First-principles data

HSE06 with r2SCAN's spin-orbit shift run on SnS/ZrNBr vdW heterojunction finished: calculated E_g(ZrNBr) = 2.579 eV, calculated E_g(SnS) = 2.126 eV
dielectric-dependent PBE0 run on a-Ga0.6Ta0.4O1.9/1L-MoSe2 interface (remark: a learned potential made the glass; this method failed its lab check) finished: calculated insulator band gap = 5.892 eV
r2SCAN+rVV10 with HSE06 band edges run on chalcopyrite-type ZnSnSb2(100)/chalcopyrite CuAlTe2(001), lattice match 2 (remark: not checked against measurements) finished: barrier height for holes going from ZnSnSb2 to CuAlTe2 = 0.41 eV, barrier height for electrons going from CuAlTe2 to ZnSnSb2 = -1.34 eV
r2SCAN+rVV10 run on film of cubic CoSi2(110) on C-type Lu2O3(110) (remark: this method failed a lab check: work of separation) finished: W_sep = 1.57 J m⁻²
r2SCAN with HSE06 band edges run on VNi2Ga on AlGaN2(000-1) (remark: this method failed its lab check) finished: Schottky barrier height for electrons = 2.61 eV, Schottky barrier height for holes = 1.57 eV
HSE06 + SOC run on GaP/Al0.9375Ga0.0625As0.0625P0.9375 heterostructure, pseudomorphic on GaP(001) finished: barrier height for electrons going from GaP to Al0.9375Ga0.0625As0.0625P0.9375 = -0.573 eV, barrier height for holes going from GaP to Al0.9375Ga0.0625As0.0625P0.9375 = 0.497 eV, calculated E_g(GaP) = 2.218 eV, calculated E_g(Al0.9375Ga0.0625As0.0625P0.9375) = 2.142 eV
r2SCAN meta-GGA run on substitutional Ge on the Si site at the C49-TiSi2(021)/Si(110) interface, 0.6×10¹⁴ cm⁻² (remark: the contact is strongly strained; an idealized interface; this method failed its lab check) finished: dopant segregation energy (interface minus Si bulk) = -0.15 eV, segregation energy from bulk C49-TiSi2 = -0.37 eV
r2SCAN+rVV10 run on Cu(111) on HfC(110) (rock salt structure) finished: interfacial separation = 1.86 Å
r2SCAN+rVV10 run on film of high-temperature BaGeO3(001) on rhombohedral AlF3(0001) finished: W_sep = 1.10 J m⁻², minimum atom–atom distance between film and substrate = 1.75 Å, interface dipole (ID) = -3.00 eV
r2SCAN+rVV10 with HSE06 band edges run on rhombohedral RbSmS2(10-14)/orthorhombic Zn2SnO4(001) [spinel (100)] (remark: 4f levels left out) finished: barrier height for holes going from RbSmS2 to Zn2SnO4 = 1.36 eV, barrier height for electrons going from Zn2SnO4 to RbSmS2 = 1.63 eV
r2SCAN+rVV10 run on RuAl(110) coating on B-terminated ScB2(11−21) finished: W_sep = 4.20 J m⁻², work of adhesion (limited to the metal's work of cohesion) = 4.20 J m⁻², wetting angle θ = 56 °, interfacial separation = 1.64 Å
r2SCAN+rVV10 run on film of cubic HfN(100) on monoclinic Pt3Si(10-1) finished: W_sep = 3.19 J m⁻², minimum atom–atom distance between film and substrate = 2.29 Å, contact potential difference = -3.03 eV
r2SCAN meta-GGA run on a-Hf0.7P0.3O2.15/GaN interface (remark: a learned potential made the glass) finished: insulator density = 6.119 g/cm^3, ion-clamped dielectric constant of the insulator = 3.166
r2SCAN+rVV10 run on film of tetragonal La2Pd2O5(111) on SiO2(100) [I-42d] finished: minimum atom–atom distance between film and substrate = 1.61 Å
r2SCAN+rVV10 with HSE06 band edges run on 1L-GeSe supported on NbS2 (remark: this method failed a lab check: a barrier's change between two contacts, against spectra) finished: Schottky barrier height for electrons = 1.859 eV, Schottky barrier height for holes = 0.012 eV
r2SCAN meta-GGA run on a-ZrO2–largely disordered PbTi interface (remark: a learned potential made the glass) finished: work function of the separated electrode = 3.566 eV, ideal work of separation with unrelaxed surfaces = 2.533 J m⁻²